First-principles data

At the PBEsol + non-self-consistent spin-orbit coupling on rescaled r2SCAN geometries level, a free-standing [101̄0] nanowire (d = 0.46 nm) of tantalum mononitride (P6̄m2, #187) (8 atoms per unit cell, composition Ta₄N₄) (remark: partly reconstructed from the ideal cut) shows a broadened density of states at the Fermi level (E_F in the band gap) of 0.000 states/(eV atom).

At the LDA on PBEsol geometries level, Cu randomly substituted for Al in AlIr (Pm3̄m, #221) (concentration 12% on the aluminum sublattice, 6.1 per 100 sites overall) shows a DOS at E_F of 0.17 states/(eV atom).

At the PBEsol + non-self-consistent spin-orbit coupling on rescaled r2SCAN geometries level, a free-standing 3.08 nm thick (100) film of Ir (Fm-3m) (16 atomic layers) shows a DOS at E_F of 0.980 states/(eV atom).

At the r2SCAN level, a free-standing 1.1 nm thick (100) film of Mo (Im-3m) (7 atomic layers, with 10.1 Cl atoms/nm² adsorbed in an ordered layer on the top face) (remark: its moments are unsure; a lower magnetic state may have been missed) shows a N(E_F) per atom of the conductor of 0.771 states/(eV atom).

According to PBEsol + non-self-consistent spin-orbit coupling on rescaled r2SCAN geometries, a free-standing 0.66 nm thick (112) film of NbP (I41md) (6 atomic layers, unlike faces with the top one Nb-terminated) (remark: functionals differ widely on its moments) has a DOS at E_F of 1.06 states/(eV atom).

According to LDA on PBEsol geometries, atomic site-swapping disorder in rhodium aluminide (Pm3̄m, #221) (LRO parameter 0.75, ordered = 1, random = 0) has a DOS at E_F of 0.42 states/(eV atom) and an energy per atom relative to the perfect crystal of 0.248 eV/atom.

According to PBEsol on rescaled r2SCAN geometries, a free-standing (111) slab, 0.74 nm thick, of nickel monoaluminide (Pm3̄m, #221) (9 atomic layers thick, Al-terminated top and bottom, top side covered with 7.1 ordered F adatoms per nm²) has a N(E_F) per atom of the conductor of 0.547 states/(eV atom).

According to PBEsol, Si randomly substituted for Ta in tantalum disilicide (P6₂22, #180) (concentration 37% on the tantalum sublattice, 12.2 per 100 sites overall) (remark: the lattice partly rebuilt itself on relaxing) has a DOS at E_F of 0.32 states/(eV atom).